First-principles data

Formula & Space group & Case & Theory & Remark & Result \\
\hline
GeBiGa$_3$Te$_7$ & #156 & - & rVV10 & without LO-TO splitting & highest zone-center phonon frequency 161 cm⁻¹ \\
BaFe$_2$C$_2$O$_7$ & #63 & - & PBE+U & - & net magnetic moment 0.0 μB per atom \\
In2GaAlP4 & P-42m & - & GGA-PBE & - & bulk modulus 69 GPa \\
Hg$_2$AsI & #160 & +1.6% biaxial strain parallel to (0001) & GGA-PBEsol & - & volume 34 Å³ per atom \\